{"formula": "MnCoPd2Ni8", "sg": "I4mm", "xc": "MS-B86bl", "remark": "doubtful: it includes the strain energy of another functional's geometry", "mixing enthalpy with respect to P4mm CoPdNi4 and P4mm MnPdNi4 [meV/atom]": -25.36}